Computed values

GeSeTe (Pmm2); HSE06+D3(BJ); calculated VBM–CBM gap: 0.00 eV